{"compound": "Bi₃Sr₂", "space_group": "Pnna", "system": "r2SCAN-relaxed structure, c < b < a", "method": "PBEsol", "remark": "without dispersion, so weakly bound layers or chains may lie too far apart", "specific Sharvin conductance, (111) plane [×10¹⁵ S/m²]": 0.188}
{"compound": "Rh₈Ca₃B₆", "space_group": "Fmmm", "system": "relaxed using the r2SCAN functional, a the shortest axis and c the longest", "method": "r2SCAN", "specific Sharvin conductance, (001) plane [×10¹⁵ S/m²]": 0.345, "specific Sharvin conductance, (100) plane [×10¹⁵ S/m²]": 0.361, "specific Sharvin conductance, (010) plane [×10¹⁵ S/m²]": 0.301, "specific Sharvin conductance, (110) plane [×10¹⁵ S/m²]": 0.348, "specific Sharvin conductance, (101) plane [×10¹⁵ S/m²]": 0.369, "specific Sharvin conductance, (011) plane [×10¹⁵ S/m²]": 0.338}
{"compound": "VHfP", "space_group": "Pnma", "system": "r2SCAN-relaxed structure, b < a < c", "method": "r2SCAN", "specific Sharvin conductance, (001) plane [×10¹⁵ S/m²]": 0.352, "specific Sharvin conductance, (100) plane [×10¹⁵ S/m²]": 0.367, "specific Sharvin conductance, (010) plane [×10¹⁵ S/m²]": 0.310, "specific Sharvin conductance, (110) plane [×10¹⁵ S/m²]": 0.322, "specific Sharvin conductance, (101) plane [×10¹⁵ S/m²]": 0.359, "specific Sharvin conductance, (011) plane [×10¹⁵ S/m²]": 0.315}
{"compound": "PdMg₂Sr", "space_group": "Cmcm", "system": "r²SCAN geometry, a < c < b setting", "method": "r2SCAN", "specific Sharvin conductance, (111) plane [×10¹⁵ S/m²]": 0.501}
{"compound": "CdPd₅Se", "space_group": "P4/mmm", "system": "r²SCAN geometry", "method": "r2SCAN", "specific Sharvin conductance, (001) plane [×10¹⁵ S/m²]": 0.291, "specific Sharvin conductance, (100) plane [×10¹⁵ S/m²]": 0.297, "specific Sharvin conductance, (110) plane [×10¹⁵ S/m²]": 0.304, "specific Sharvin conductance, (101) plane [×10¹⁵ S/m²]": 0.314, "specific Sharvin conductance, (111) plane [×10¹⁵ S/m²]": 0.308}
{"compound": "YCuAl", "space_group": "P-62m", "system": "r2SCAN structure", "method": "PBEsol", "specific Sharvin conductance, (0001) plane [×10¹⁵ S/m²]": 0.531, "specific Sharvin conductance, (101̄0) plane [×10¹⁵ S/m²]": 0.449, "specific Sharvin conductance, (112̄0) plane [×10¹⁵ S/m²]": 0.450, "specific Sharvin conductance, (101̄1) plane [×10¹⁵ S/m²]": 0.564}
{"compound": "Hf4NiP", "space_group": "P4/mcc", "system": "r2SCAN structure", "method": "HSE06", "specific Sharvin conductance, (001) plane [×10¹⁵ S/m²]": 0.465, "specific Sharvin conductance, (100) plane [×10¹⁵ S/m²]": 0.327, "specific Sharvin conductance, (110) plane [×10¹⁵ S/m²]": 0.332, "specific Sharvin conductance, (101) plane [×10¹⁵ S/m²]": 0.430, "specific Sharvin conductance, (111) plane [×10¹⁵ S/m²]": 0.411}
{"compound": "Cu₃Pt₉B₅", "space_group": "P6̄2m", "system": "r²SCAN geometry", "method": "PBEsol", "specific Sharvin conductance, (0001) plane [×10¹⁵ S/m²]": 0.493, "specific Sharvin conductance, (101̄0) plane [×10¹⁵ S/m²]": 0.163, "specific Sharvin conductance, (112̄0) plane [×10¹⁵ S/m²]": 0.159, "specific Sharvin conductance, (101̄1) plane [×10¹⁵ S/m²]": 0.462}
{"compound": "NiSi", "space_group": "Pmmn", "system": "in the setting with a < b", "method": "r2SCAN+SOC", "remark": "not checked against measurements", "specific Sharvin conductance, (111) plane [×10¹⁵ S/m²]": 0.541, "orientation-averaged ballistic conductance per unit area [×10¹⁵ S/m²]": 0.554}
{"compound": "shandite-type Pb₂Pd₃Se₂", "system": "r²SCAN geometry", "method": "LAK", "specific Sharvin conductance, (0001) plane [×10¹⁵ S/m²]": 0.171, "specific Sharvin conductance, (101̄0) plane [×10¹⁵ S/m²]": 0.159, "specific Sharvin conductance, (112̄0) plane [×10¹⁵ S/m²]": 0.157, "specific Sharvin conductance, (101̄1) plane [×10¹⁵ S/m²]": 0.161}
{"compound": "CoLuGe₂", "space_group": "Cmcm", "system": "r²SCAN geometry, a < c < b setting", "method": "r2SCAN+SOC", "specific Sharvin conductance, (111) plane [×10¹⁵ S/m²]": 0.669}
{"compound": "half-Heusler BiNiMg", "method": "PBEsol", "remark": "not checked against measurements", "specific Sharvin conductance, (001) plane [×10¹⁵ S/m²]": 0.663, "specific Sharvin conductance, (110) plane [×10¹⁵ S/m²]": 0.653, "specific Sharvin conductance, (111) plane [×10¹⁵ S/m²]": 0.678, "orientation-averaged ballistic conductance per unit area [×10¹⁵ S/m²]": 0.665}
{"compound": "Cs5Hg19", "space_group": "I4/m", "system": "r2SCAN structure", "method": "PBEsol", "specific Sharvin conductance, (001) plane [×10¹⁵ S/m²]": 0.115, "specific Sharvin conductance, (100) plane [×10¹⁵ S/m²]": 0.186, "specific Sharvin conductance, (110) plane [×10¹⁵ S/m²]": 0.183, "specific Sharvin conductance, (101) plane [×10¹⁵ S/m²]": 0.159, "specific Sharvin conductance, (111) plane [×10¹⁵ S/m²]": 0.168}
{"compound": "Al₅V₂Ge₅", "space_group": "Cmcm", "system": "r²SCAN geometry, a < c < b setting", "method": "HSE06", "specific Sharvin conductance, (111) plane [×10¹⁵ S/m²]": 0.202}
{"compound": "Al₁₃Ba₇", "space_group": "P3̄m1", "system": "r²SCAN geometry", "method": "PBEsol", "specific Sharvin conductance, (0001) plane [×10¹⁵ S/m²]": 0.131, "specific Sharvin conductance, (101̄0) plane [×10¹⁵ S/m²]": 0.286, "specific Sharvin conductance, (112̄0) plane [×10¹⁵ S/m²]": 0.282, "specific Sharvin conductance, (101̄1) plane [×10¹⁵ S/m²]": 0.281}
{"compound": "Bi₅TiLa₃", "space_group": "P6₃/mcm", "system": "r²SCAN geometry", "method": "r2SCAN+SOC", "remark": "without dispersion, so weakly bound layers or chains may lie too far apart", "specific Sharvin conductance, (0001) plane [×10¹⁵ S/m²]": 0.264, "specific Sharvin conductance, (101̄0) plane [×10¹⁵ S/m²]": 0.101, "specific Sharvin conductance, (112̄0) plane [×10¹⁵ S/m²]": 0.104, "specific Sharvin conductance, (101̄1) plane [×10¹⁵ S/m²]": 0.235}